Formula; Space group; Case; Theory; Remark; Result
4H-SiC (P63mc) with In on 2.78% of the Si sites (1.3×10²¹ cm⁻³); -; periodic array of neutral dopants, site beside 4 C (hexagonal), at the undoped r2SCAN lattice, site symmetry 3m, no spin-orbit coupling; HSE06 on r²SCAN geometries; "not checked against measurements; another form is close in energy, and other methods may prefer it; its carriers are neither clearly free nor bound"; "magnetic moment per dopant atom 1 μB; magnetisation projected onto the In atom 0.08 μB; moment carried by the atoms neighbouring indium 0.34 μB"
AlN (aluminium nitride); -; As in an interstitial position, charge state -1, free-carrier scattering neglected, defect concentration 1 × 10²⁰ cm⁻³, directionally averaged; r²SCAN + T-matrix and Boltzmann transport; "this method missed its lab check on dopants that give free carriers; the defect's scattering is probably a little low; rough, as an atom is too loosely held to be harmonic"; "phonon thermal conductivity at 200 K 78.7 W/m-K; phonon thermal conductivity at 400 K 61.3 W/m-K; phonon thermal conductivity at 600 K 50.0 W/m-K"
two-step (AB) thermal ALD of Mo on single-crystal Mo(321), A = Mo(C6H6)2, B = H2O; -; doses: 10 Pa for 2 s then 100 Pa for 10 s, with 5 s purges; a mean-field microkinetic model on optB88-vdW//rev-vdW-DF2 (worse than guessing on published processes); "this model missed its lab check; every site acts as a step edge in the model; the precursor already loosens a ligand as it lands; the model has no sink for the precursor's carbon, so any that stays limits growth; saturation is unsure, as dense layers rebuild the surface; self-limited growth"; net Mo deposition per ALD cycle at 400 °C 1.5 atoms/nm²
the reaction AlH2(acac)* → AlH(acac)* + H* on Al/Ir-terminated IrAl(110); -; acac: acetylacetonate; harmonic transition-state theory on optB88-vdW//rev-vdW-DF2; the same calculation in rev-vdW-DF2 missed its lab check on barriers; log10 of the reactive sticking coefficient at 300 °C 0.0
clean (100) surface of germanium with p(2×2) ordering of buckled dimers; -; N atom (bonded to 2 H and C, and to Ge of the surface) of intact adsorbed aniline, at a coverage of 0.78/nm²; r²SCAN ΔSCF on r²SCAN+rVV10 geometries; -; nitrogen 1s ionisation energy referred to the adsorbate-free surface's vacuum level after calibration against a single measured line 405.89 eV
a-HfO2 functionalized with OH at 6.7 groups/nm²; -; Cl atom (bonded to B, and to Hf of the surface) of intact adsorbed BCl3, at a coverage of 0.84/nm²; r²SCAN+rVV10; "one small patch, and a learned potential made the glass; a bond of the surface opens"; "bond length d(Cl-B) 1.97 Å; d(Cl–Hf_surf) 2.83 Å; vertical distance above the highest heavy atom of the adsorbate-free surface -0.9 Å"
HfNi2Si2; I4/mmm; -; PBEsol; not checked against measurements; "ballistic-limit conductance per cross-sectional area, current crossing the (001) plane 0.917 ×10¹⁵ S/m²; ballistic-limit conductance per cross-sectional area, current crossing the (100) plane 0.704 ×10¹⁵ S/m²; ballistic-limit conductance per cross-sectional area, current crossing the (110) plane 0.673 ×10¹⁵ S/m²; ballistic-limit conductance per cross-sectional area, current crossing the (101) plane 0.750 ×10¹⁵ S/m²; ballistic-limit conductance per cross-sectional area, current crossing the (111) plane 0.684 ×10¹⁵ S/m²; direction-averaged specific Sharvin conductance 0.779 ×10¹⁵ S/m²"
an O vacancy holding one H in amorphous InGaZnO4 of low density (5.53 g/cm³); -; -; r2SCAN; "a learned potential made the glass; not checked against measurements"; "SD over sites of the vacancy-filling reaction energy per H atom, H2 gas as source, charge 0 before and +1 after filling, EF = E_CBM 0.38 eV; SD over sites of the vacancy-filling reaction energy per H atom, H2 gas as source, charge +2 before and +1 after filling, EF = E_CBM 0.42 eV"
hydrolytic Si–Si scission of SiH2(OH)-Si(GeH3)3, a cluster model for SiGe, in water; -; direct reaction in pure water with 3 more waters included explicitly, no intermediate adduct; ωB97M-V/SMD//B3LYP-D4; this method missed its lab check; "effective activation Gibbs energy at 25 °C (maximum rise above the lowest preceding minimum, reactants included) 89.2 kJ/mol; log10 of the Eyring rate constant per bond (s⁻¹) in pure water at 25 °C -2.8"
the gas-phase abstraction MoCl5 + H → MoCl4 + HCl; -; -; PW6B95-D3(BJ)//ωB97X-D3(BJ); the same calculation in ωB97M-V missed its lab check on transition metals' reaction enthalpies; heat of reaction ΔH at 298 K -248.6 kJ/mol
gas-phase reaction of CuCl with H2O giving the oxidative-addition product CuH(OH)Cl; -; -; ωB97X-D3(BJ); -; "atomic charge of Cu in the first reactant from Hirshfeld population analysis 0.42 e; length of the oxygen–hydrogen bond that reacts in the second reactant 0.96 Å; second-reactant Mayer bond order for the O–H bond that undergoes reaction 1.00; q_Hirshfeld(O) in reactant 2 -0.33 e"
polar orthorhombic (Pca21) ZrO2 with Ba on 3.12% of the cation sites and compensating vacancies on 1.56% of the O sites; -; (111) film at -2% biaxial strain, one quasi-random Zr31BaO63 cell, uniform polarization reversal with the polar and spacer layers swapping roles; HSE06 on r²SCAN+rVV10 geometries; -; calculated energy gap (at the transition state) 5.29 eV
gas-phase dissociation AlMe(OtBu) → AlMe + OtBu; -; -; B2GP-PLYP-D3(BJ)//ωB97X-D3(BJ); not checked against measurements; D_0 3.54 eV
Ni2LiP2; I4/mmm; after r2SCAN structural relaxation; LAK; -; Fermi velocity averaged over the Fermi surface 4.59 ×10⁵ m/s
a-Si3N4 surface at coverages of 4.3 nm⁻² for NH2 and 4.3 nm⁻² for NH; -; "etch step (*N)SiF3 + H2O(g) → *NH + SiF3(OH)(g) (H2O breaking the last Si-N back bond; once the site has reacted with 2 HF; the site also has a dative bond to *NH2), reacting Si initially bonded to three F (1.61, 1.61, 1.63 Å) and two N (1.73, 2.15 Å), breaking the 1.73 Å bond, cell area 1.16 nm²"; rev-vdW-DF2//r²SCAN+rVV10; "not checked against measurements; its edge-sharing tetrahedra may be unusually reactive; one patch of a glass that a learned potential made; one site of one small amorphous model; the surface is metastable, as it has a lower form"; "energy of the separated products relative to the separated reactants -0.12 eV; relative energy of the adsorbed product state (separated reactants = 0) -0.74 eV; desorption energy E_des of the volatile product 0.62 eV"
glassy Hf2Si2O5N2; -; reaction Hf-N + H2O → Hf-OH + H-N of one molecule with one Hf-N bond, single site chosen for low TS energy, bond length: 2.01 Å, attacked Hf coordination: 3 O + 2 N, leaving N coordination: 4 Hf, angles to the bond at that N: 96°, 103°, 151°; rev-vdW-DF2 on r²SCAN+rVV10 geometries; "the same calculation in r2SCAN+rVV10 missed its lab check on reaction energies; a learned potential made the glass; other bonds change too; the search is unsure in glasses with a metal; the attacked bond doesn't fully break"; energy of reaction from the separated gas molecule and glass, negative when energetically favored -1.41 eV
coherent periodic TiO2/HfO2 multilayer in the anatase structure with (100)-oriented layers; -; 1 and 1 cation planes in turn, stress-free, space group P21/m, the ideal anatase cell's axes; PBEsol on r²SCAN+rVV10 geometries; this method missed its lab check; "optical dielectric constant ε_opt (E ∥ a) 5.14; high-frequency relative permittivity ε∞ in the b direction 5.26; ε∞ along c 4.89"
the reaction EtCpH* → (EtCp)* + H* on Al/Ni-terminated NiAl(110); -; EtCpH: 1-ethylcyclopentadiene; harmonic transition-state theory on RPBE//rev-vdW-DF2; the reactant is unbound in this method, so this means little; "decadic logarithm of the forward rate coefficient in s⁻¹ at 200 °C 9.0; decadic logarithm of the forward rate coefficient in s⁻¹ at 300 °C 9.8; decadic logarithm of the forward rate coefficient in s⁻¹ at 400 °C 10.4"
isolated F⁰–Ba⁰ atom pair; -; lowest electronic state found, relative to the separated-atom limit; scalar-relativistic LDA; not checked against measurements; "potential energy of interaction with the atoms 0.2 Å apart 8925.5 eV; potential energy of interaction with the atoms 0.25 Å apart 5487.0 eV; potential energy of interaction with the atoms 0.3 Å apart 3630.7 eV; potential energy of interaction with the atoms 0.35 Å apart 2527.0 eV; potential energy of interaction with the atoms 0.4 Å apart 1794.3 eV; potential energy of interaction with the atoms 0.45 Å apart 1292.8 eV"
substrate-free Hf0.5Zr0.5O2 film 5 cation layers thick, cut parallel to the (111) plane of the monoclinic P21/c crystal; -; Hf and Zr planes interleaved one by one, -1.5% applied biaxial strain, both faces bare; LDA on r²SCAN+rVV10 geometries; not checked against measurements; "surface formation energy (mean of both faces, relative to the equally strained crystal) 1.53 J m-2; formation energy from unstrained monoclinic (P21/c) bulk 454.4 meV per cation; energy of the corresponding bulk at the same strain with respect to unstrained monoclinic (P21/c) bulk 0.3 meV per cation; magnitude of the vacuum-level step across the film 0.03 eV"
gas-phase reaction GeCl3I → GeCl2I + Cl; -; -; a collision-limit estimate on ωB97M(2)//PBE0-D3(BJ); not checked against measurements; "log10 of an upper bound on the high-pressure rate constant in s⁻¹ at 200 °C -22.4; log10 of an upper bound on the high-pressure rate constant in s⁻¹ at 300 °C -15.4; log10 of an upper bound on the high-pressure rate constant in s⁻¹ at 400 °C -10.5"
diamond (carbon); -; C vacancy neighboring H in an interstitial position, most stable configuration of each charge state; HSEsol; -; "lowest eigenvalue of the elastic dipole tensor in charge state +1, with the Fermi level at the VBM (positive for lattice expansion) 0.2 eV; middle principal elastic dipole moment at charge +1, Fermi level at VBM (sign convention: positive expands the crystal) 0.2 eV; P_max(q = +1, EF = E_VBM), largest eigenvalue of the elastic dipole tensor (positive = expansion) 17.9 eV"
the gas-phase dissociation Rh(SiH3)(CO)4 → Rh(CO)4 + SiH3; -; -; PBE0-D3(BJ)//ωB97X-D3(BJ); not checked against measurements; D_0 2.59 eV
the gas-phase protolysis B(CH3)3 + HCOOH → B(CH3)2(OCHO) + CH4; -; -; CCSD(T)//ωB97X-D3(BJ); the same calculation in ωB97M-V missed its lab check on activation energies; activation enthalpy ΔH‡ at 298 K for the singlet pathway from isolated reactants 35.6 kJ/mol
one He atom on free-standing monolayer h-BN with a ten-atom hole (two fused rings) whose 8 rim atoms each carry one H; -; the relaxed defect's two sides differ, and one is called the upper, in its physisorption well on the upper side; r²SCAN+rVV10; -; "height above the sheet's mid-plane 1.98 Å; distance to the centre of the defect measured parallel to the sheet 0.68 Å; partial charge on He (Bader) -0.01 e; distance from the guest He to the nearest H atom in the sheet 2.83 Å; distance from the guest He to the nearest N atom in the sheet 3.37 Å; distance from the guest He to the nearest B atom in the sheet 3.65 Å"
V_O filled by two H in amorphous In-Ga-Zn-O, In:Ga:Zn = 4:2:3; -; mean value over the sites; HISS; "a learned potential made the glass; not checked against measurements"; "(2+/0) CTL below the CBM -0.43 eV; +2/0 defect level depth below the conduction band edge (positive = below EC), after any hop to a lower-energy site in each charge state -0.41 eV"
ferroelectric orthorhombic phase of ZrO2 with 12.5% Ce on cation sites, the dopants filling neighbouring cation layers perpendicular to [010] one after another; -; tetragonal-phase-mediated homogeneous ferroelectric switching, Zr28Ce4O64 supercell, zero external stress; r²SCAN+rVV10; -; "volume per cation site (TS) 34.83 Å³; calculated energy gap (at the transition state) 2.50 eV"
Ti5Si3 (pentatitanium trisilicide); P6_3/mcm; randomly distributed substitutional Ti on Si sites, 6.2 defects per 100 lattice sites, i.e. 17% of the Si sublattice; PBEsol; -; "mass density 4.51 g/cm^3; volume dilatation referred to a perfect lattice of as many sites (uncertain by no less than 0.5 percentage points) 1.9 %"
an isolated pair of neutral N and Pt atoms; -; lowest electronic state found, relative to the separate atoms; scalar-relativistic LDA; not checked against measurements; "potential energy of interaction with the atoms 0.2 Å apart 8547.1 eV; potential energy of interaction with the atoms 0.25 Å apart 5264.0 eV; potential energy of interaction with the atoms 0.3 Å apart 3427.2 eV; potential energy of interaction with the atoms 0.35 Å apart 2296.6 eV; potential energy of interaction with the atoms 0.4 Å apart 1589.5 eV; potential energy of interaction with the atoms 0.45 Å apart 1134.3 eV"
AlSb; F-43m; P on Al's site; DD-RSH-CAM; -; most positive thermodynamically stable charge state 2 e
amorphous multicomponent oxide with In, Ga and Zn cations in a mole ratio of 2:2:1; -; In atom (bonded to 6 O at 2.10 to 2.50 Å), quenched structure 3, no defects; HSE06 on r²SCAN geometries; "such values missed their lab check, which had only other elements; a learned potential made the glass"; ¹¹⁵In quadrupole coupling C_Q (eQV_zz/h) -270 MHz
Al2O3/Al0.25Ga0.75N(0001) interface; -; "O atom (bonded to 3 Al at 1.82 to 1.95 Å; 5.2 Å from the defect's centre; 3.3 Å into the amorphous Al2O3 from the interface at the Ga face (0001) of Al0.25Ga0.75N) at an O vacancy (charge +2; 4.8 Å into the amorphous Al2O3 from the interface at the Ga face (0001) of Al0.25Ga0.75N) in a stack"; PBEsol ΔSCF on HSE06 geometries; "atoms' shifts narrowly missed their lab check; one small model of the interface; the glass has partly ordered; includes a wider rearrangement of the stack"; "core-level shift (CLS) of O 1s from its mean binding energy inside the pristine (defect-free) amorphous Al2O3 0.86 eV; O 1s initial-state shift with respect to the average binding energy in the interior of the amorphous Al2O3 without the defect 1.03 eV; O 1s CLS, screening part (ref. mean line inside defect-free a-Al2O3) -0.17 eV"